A neutral Te vacancy (site 1 of 6) in HgZnTe2 (space group P1) (24-atom cell, from the pure elements) was studied in vdW-DF-cx (remark: doubtful: it includes the strain energy of another functional's geometry), where its E_f equals 2.19 eV.
Within HSE06, neutral interstitial boron (Bᵢ) in monoclinic Ti₁₁Sb₅ (space group C2) (32-atom supercell, Sb-rich conditions) (remark: doubtful: it includes the strain energy of another functional's geometry) is found to have an E_f of 1.24 eV.
Neutral copper on the vanadium site (Cu_V) in orthorhombic VCu₅Al₂ (space group Pmmm) (32-atom supercell, referenced to the pure elements) was studied in HSE06 (remark: doubtful: it includes the strain energy of another functional's geometry), where its E_f equals 0.50 eV.
A neutral iridium vacancy (V_Ir) in tetragonal SrHfIr₂Al (space group I4̄m2) (25-atom supercell, referenced to the pure elements) was studied in PET-OMat-S (machine-learned potential), where its E_f equals 2.72 eV.